First-principles data

- Ba₂Pt₆GaAl (space group R3̄m): DFT (r2SCAN) plasma frequency 2.42 eV, Fermi-surface rms average of v_F 5.25 ×10⁵ m/s, resistivity–mean free path product (ρλ) 48.4 ×10⁻¹⁶ Ω m², minimum unscreened plasma frequency 1.06 eV, ω_p,max 2.86 eV, product of resistivity and electron mean free path along the most favourable axis 35.3 ×10⁻¹⁶ Ω m²
- V₄SiC₂As (space group P6̄m2): DFT (r2SCAN) plasma frequency 3.88 eV, Fermi-surface rms average of v_F 3.17 ×10⁵ m/s, resistivity–mean free path product (ρλ) 12.3 ×10⁻¹⁶ Ω m², minimum unscreened plasma frequency 3.81 eV, ω_p,max 4.01 eV, product of resistivity and electron mean free path along the most favourable axis 12.1 ×10⁻¹⁶ Ω m²
- Fr₅PdO₂Se (space group P4/mmm): r2SCAN+rVV10 plasma frequency 0.84 eV, Fermi-surface rms average of v_F 1.66 ×10⁵ m/s, resistivity–mean free path product (ρλ) 118 ×10⁻¹⁶ Ω m², minimum unscreened plasma frequency 0.17 eV, ω_p,max 1.02 eV, product of resistivity and electron mean free path along the most favourable axis 79.7 ×10⁻¹⁶ Ω m²
- Sc₂Mn₂GeSiC (space group Cm): DFT (r2SCAN) plasma frequency 2.22 eV, Fermi-surface rms average of v_F 2.45 ×10⁵ m/s, resistivity–mean free path product (ρλ) 26.3 ×10⁻¹⁶ Ω m², minimum unscreened plasma frequency 1.42 eV, ω_p,max 2.98 eV, product of resistivity and electron mean free path along the most favourable axis 15.4 ×10⁻¹⁶ Ω m²
- Rh₂Al₅ (space group P6₃/mmc): DFT (r2SCAN) plasma frequency 2.52 eV, Fermi-surface rms average of v_F 6.53 ×10⁵ m/s, resistivity–mean free path product (ρλ) 51.2 ×10⁻¹⁶ Ω m², minimum unscreened plasma frequency 2.09 eV, ω_p,max 2.71 eV, product of resistivity and electron mean free path along the most favourable axis 45.5 ×10⁻¹⁶ Ω m²
- Ti₅AgSn₃ (space group P6₃/mcm): DFT (r2SCAN) plasma frequency 2.40 eV, Fermi-surface rms average of v_F 2.56 ×10⁵ m/s, resistivity–mean free path product (ρλ) 23.6 ×10⁻¹⁶ Ω m², minimum unscreened plasma frequency 1.62 eV, ω_p,max 3.46 eV, product of resistivity and electron mean free path along the most favourable axis 11.9 ×10⁻¹⁶ Ω m²
- Sr₄PdPt₂ (space group Cm): DFT (r2SCAN) plasma frequency 1.65 eV, Fermi-surface rms average of v_F 2.86 ×10⁵ m/s, resistivity–mean free path product (ρλ) 57.7 ×10⁻¹⁶ Ω m², minimum unscreened plasma frequency 1.45 eV, ω_p,max 1.89 eV, product of resistivity and electron mean free path along the most favourable axis 41.6 ×10⁻¹⁶ Ω m²
- PuSe₂Cl₄ (space group P1̄): r2SCAN+rVV10 plasma frequency 2.11 eV, Fermi-surface rms average of v_F 2.15 ×10⁵ m/s, resistivity–mean free path product (ρλ) 47.2 ×10⁻¹⁶ Ω m², minimum unscreened plasma frequency 0.24 eV, ω_p,max 3.62 eV, product of resistivity and electron mean free path along the most favourable axis 17.0 ×10⁻¹⁶ Ω m²